Computed values

crystal, symmetry, system, method, net magnetization [Bohr magnetons per atom]
Fe4Pt4Ni, I4/mmm, "(100) surface, 16.1 Å film", PBEsol, 1.51